Simulation summary

According to r2SCAN, ZrTiSnO6 (P4_2nm) has a nearest-neighbour Ti–O distance of 1.95 Å, a nearest-neighbour Sn–O distance of 2.06 Å and a nearest-neighbour Zr–O distance of 2.09 Å.
At the r2SCAN+rVV10 level, LaIn2Bi2 (Cmcm) shows a distance between nearest bismuth atoms of 3.26 Å, a distance between nearest indium atoms of 3.26 Å and a nearest-neighbour La–Bi distance of 3.33 Å.